| formula | case | functional | result | measured |
|---|---|---|---|---|
| 3R-MoSe2 | - | rev-vdW-DF2 | average electron effective mass 0.63 m0 | MoSe2 (P63/mmc): electron mass 0.8 m_e (monolayer) |
| fluorite-type PtGa2 | using the PtAl2 cell parameters | DFT-PBEsol | D(E) averaged from about 0.2 eV below to about 0.2 eV above EF 0.375 states/eV per atom; average electron speed at the Fermi level 10.71 10⁵ m/s | - |